r2SCAN+D3(BJ) run on Se2Br (C2/m), on the lattice of Se2Cl finished: calculated E_gap = 0.9 eV